Simulation summary

| Compound | Space group | Case | Theory | Lowest zone-center optical phonon frequency (negative if imaginary) [cm⁻¹] |
|---|---|---|---|---|
| GaSe (gallium selenide) | - | ultrathin sheet | PET-OMAD-S (machine-learned potential) | 49.61 |
| Ga2AlAs3 | Imm2 | -1.6% uniaxial strain along [010] | PET-OMat-S (machine-learned potential) | 74.14 |
| fluorite-type In₂Pt | - | (001) plane strained biaxially by -1% | PBEsol | 134.6 |
| rhombohedral NiCl₂ (nickel chloride) | No. 166 | keeping the NiBr₂ lattice | LDA | 169.7 |
| tetragonal BCPt₄ | No. 139 | - | PET-OMat-S (machine-learned potential) | -310.4 |
| spinel cadmium chromium sulfide | - | (001) plane strained biaxially by +2.25% | PET-OMat-S (machine-learned potential) | 79.56 |
| Cu2O | Pn-3m | +4.5% biaxial strain in the (001) plane | PBE+D3 | 69.99 |
| epsilon-titanium hydride | No. 139 | (110) plane strained biaxially by -1% | revPBE | 1067 |